DFT results

- calcite-type indium orthoborate (space group R-3c), ε = +2% along [1-100], all other strain components zero: DFT-PBEsol calculated minimum vertical band gap 3.099 eV
- Rh4S3Sb4Se (space group R3), -1.5% equibiaxial strain in (0001): SCAN+rVV10 conduction-band effective mass 2.58 m_e
- Al3CuTi2W10 (space group Fmm2), +4.5% equibiaxial strain in (001): DFT (r2SCAN) longest Cu–neighbour distance in the first coordination sphere 2.876 angstrom, strain along the (001) plane normal -2.492 %
- CoCr8 (space group I4/mmm), uniaxial strain ε = -2.4% along [100]: DFT-PBEsol near-Fermi-level density of states (DOS, window half-width ≈ 0.2 eV) 1.006 states/eV per atom, spin polarization around the Fermi energy 12.91 %, maximum local spin moment 1.260 μ_B, ΔE vs. the undeformed cell 7.458 meV/atom, uniaxial stress σ (positive in tension) -8.912 GPa